crystal; space group; functional; result
orthorhombic ordered W2Al0.75Ga0.25; Immm, no. 71; PET-MAD-S 1.6 (machine-learned potential); "isotropic shear modulus μ (Hill approximation) 107.0 GPa; isotropic Young's modulus in the Voigt–Reuss–Hill (VRH) scheme 273.0 GPa; highest phonon frequency at q = 0 for the cell used in the calculation 329.8 1/cm; mixing enthalpy with respect to I4/mmm W2Al and I4/mmm W2Ga -1.574 meV/atom; Poisson's ratio from the Hill-averaged bulk and shear moduli 0.276; longitudinal sound velocity v_l (polycrystalline) 4.887 km s⁻¹"
chalcopyrite SnBeP2; -; r2SCAN; "isotropic shear modulus μ (Hill approximation) 55.21 GPa; isotropic Young's modulus in the Voigt–Reuss–Hill (VRH) scheme 134.4 GPa; c11 132.9 GPa; c12 53.52 GPa; c13 51.57 GPa"